Calculated properties

At the r2SCAN+rVV10 level, trigonal CsLiPuBr6 (P-31c, #163) shows an average electron effective mass of 24.00 m₀. At the r2SCAN+rVV10 level, orthorhombic K2NaInAs2 (Ibam, #72) shows an average electron effective mass of 0.16 m₀. According to r²SCAN, CaBiF5 (P21/c) has an average electron effective mass of 0.92 m₀. According to r²SCAN, orthorhombic LiAc4PtO8 (Cmmm, #65) has an average electron effective mass of 5.60 m₀. At the r2SCAN+U level, monoclinic Na2Ni2CoO6 (C2/m, #12) shows an average electron effective mass of 4.80 m₀. According to r2SCAN+U, monoclinic SnV3O8 (Cm, #8) has an average electron effective mass of 4.70 m₀. At the r²SCAN level, rhombohedral BaSn(BO3)2 (R-3, #148) shows an average electron effective mass of 0.69 m₀. According to r²SCAN, tetragonal GdHoCu2O2S2 (P4mm, #99) has an average electron effective mass of 0.37 m₀. At the r2SCAN+U level, NiP2O7 (P21) shows an average electron effective mass of 0.99 m₀. According to r2SCAN+rVV10, monoclinic C4H8N2OS (P21/c, #14) has an average electron effective mass of 2.90 m₀. At the r2SCAN+U level, orthorhombic Cr2Mo3O12 shows an average electron effective mass of 6.10 m₀. According to r2SCAN+rVV10, triclinic C16H15Cl2NO2S (P-1, #2) has an average electron effective mass of 4.10 m₀. According to r2SCAN+rVV10, BaAs2Te2Se6 (P-1) has an average electron effective mass of 0.68 m₀. According to r2SCAN+rVV10, KYSeS (R3m) has an average electron effective mass of 0.56 m₀. At the r2SCAN+rVV10 level, monoclinic K4HI2Cl (P2/m, #10) shows an average electron effective mass of 0.82 m₀. At the r²SCAN level, monoclinic Li2EuGeSe2S2 (C2, #5) shows an average electron effective mass of 0.48 m₀. According to r2SCAN+rVV10, triclinic Rb2TiSe2S (P-1, #2) has an average electron effective mass of 13.00 m₀. At the r2SCAN+U+rVV10 level, Rb2MgMnCl6 (R-3m) shows an average electron effective mass of 10.00 m₀. According to r²SCAN, tetragonal Ca3Ti2O7 (I4/mmm, #139) has an average electron effective mass of 0.65 m₀. At the r2SCAN+rVV10 level, triclinic C9H8Cl3NO2 (P-1, #2) shows an average electron effective mass of 4.00 m₀. According to r2SCAN+U, triclinic ordered Sr0.5Ca3.5Mn3AlO10 (P1, #1) has an average electron effective mass of 0.69 m₀. At the r2SCAN+rVV10 level, NbOTe4Cl4 (P-1) shows an average electron effective mass of 0.66 m₀. At the r²SCAN level, NaGdGe2O6 (C2/c) shows an average electron effective mass of 0.45 m₀. At the r²SCAN level, monoclinic Cu3Al2(SeO3)6 (P21/c, #14) shows an average electron effective mass of 47.00 m₀.